DFT results

[LAK] lead aluminum niobium oxide Pb₂AlNbO₆ (Pm), neutral lead-site vacancy, 30-atom cell: theoretical widest band gap in the vicinity of the Fermi level = 1.714 eV, theoretical energy gap between occupied and unoccupied states = 0.628 eV
[HSEsol] β-Ti₄Bi₂O₁₁, substitutional antimony impurity at the bismuth site, 1 in 4: theoretical widest band gap in the vicinity of the Fermi level = 3.474 eV, theoretical energy gap between occupied and unoccupied states = 3.474 eV [measured: undoped Ti4Bi2O11 (monoclinic, C2/c): optical gap = 3.24 eV (powder, UV-Vis diffuse reflectance)]
[PBEsol] zincblende CdSe (F-43m), neutral selenium-site vacancy, 32-atom cell: theoretical widest band gap in the vicinity of the Fermi level = 1.455 eV, theoretical energy gap between occupied and unoccupied states = 1.455 eV [measured: undoped CdSe (sphalerite, F-43m): band gap = 1.7 eV (300 K, direct)]
[AM05] Ge₃Si (R3m): theoretical widest band gap in the vicinity of the Fermi level = 0.336 eV, theoretical energy gap between occupied and unoccupied states = 0.336 eV